r²SCAN+D4 predicts that CuLu3O6 (space group #2) (under uniaxial strain of +2% in the [100] direction) has a total energy per atom referenced to zero strain of 2.612 meV per atom and a uniaxial normal stress (compression negative) of 3.414 GPa.
r²SCAN+rVV10 predicts that h-BN (under uniaxial strain of +1% in the [11-20] direction) has a total energy per atom referenced to zero strain of 2.303 meV per atom and a uniaxial normal stress (compression negative) of 8.710 GPa.
r²SCAN-L predicts that wurtzite ZnO (space group P63mc) (+4.5% shear strain between [0001] and [11-20]) has a total energy per atom referenced to zero strain of 2.821 meV per atom and a tangential stress of 1.606 GPa.
PBEsol predicts that Al2Ga3P2Sb3 (space group #160) (-0.5% isotropic strain within the (0001) plane) has a total energy per atom referenced to zero strain of 0.559 meV per atom and a mean biaxial stress (tension positive) of -0.720 GPa.
MACE-MPA-0 (machine-learned potential) predicts that GaMn2Ti (space group #225) (+2.4% isotropic strain within the (001) plane) has a total energy per atom referenced to zero strain of 8.085 meV per atom and a mean biaxial stress (tension positive) of 3.848 GPa.
PET-OMat-S (machine-learned potential) gives Ni2Ge (space group #194) (+1% isotropic strain within the (0001) plane) a total energy per atom referenced to zero strain of 2.776 meV per atom and a mean biaxial stress (tension positive) of 3.697 GPa.
MACE-MPA-0 (machine-learned potential) predicts that Ir2MoTi3 (space group #65) (-1% isotropic strain within the (001) plane) has a total energy per atom referenced to zero strain of 2.871 meV per atom and a mean biaxial stress (tension positive) of -3.058 GPa.
PET-OMat-S (machine-learned potential) gives C15 NbCr2 (space group Fd-3m) (+0.8% uniaxial strain along [001]) a total energy per atom referenced to zero strain of 0.399 meV per atom and a uniaxial normal stress (compression negative) of 1.200 GPa.
BEEF-vdW gives orthorhombic GaLaO3 (space group #62) (shear strain of +3.6% between the [100] and [010] directions) a total energy per atom referenced to zero strain of 4.790 meV per atom and a tangential stress of 3.391 GPa.
optPBE-vdW predicts that AlIrMnTa (space group #216) (under uniaxial strain of +1.5% in the [111] direction) has a total energy per atom referenced to zero strain of 2.940 meV per atom and a uniaxial normal stress (compression negative) of 4.366 GPa.
PBEsol gives BiAgCs2Cl6 double perovskite (-0.8% isotropic strain within the (001) plane) a total energy per atom referenced to zero strain of 0.661 meV per atom and a mean biaxial stress (tension positive) of -0.447 GPa.
PBEsol gives Al8CdCaO14 (space group #5) (uniaxial [010] strain of +1.5%, laterally clamped) a total energy per atom referenced to zero strain of 1.784 meV per atom and a uniaxial normal stress (compression negative) of 3.100 GPa.
PBEsol predicts that K4Cu4SeS3 (space group Imm2) (-1.2% biaxial strain in the (010) plane) has a total energy per atom referenced to zero strain of 3.177 meV per atom and a mean biaxial stress (tension positive) of -2.018 GPa.
r2SCAN predicts that Li2CdGeSe2Te2 (space group Fmm2) (+2% biaxial strain in the (010) plane) has a total energy per atom referenced to zero strain of 4.121 meV per atom and a mean biaxial stress (tension positive) of 1.168 GPa.
rVV10 predicts that SnBi2Se2Te2 (space group R3m) (-0.8% biaxial strain in the (0001) plane) has a total energy per atom referenced to zero strain of 0.858 meV per atom and a mean biaxial stress (tension positive) of -0.532 GPa.
OFR2 predicts that AlB2N3 (space group #115) (+0.5% isotropic strain within the (001) plane) has a total energy per atom referenced to zero strain of 0.594 meV per atom and a mean biaxial stress (tension positive) of 3.007 GPa.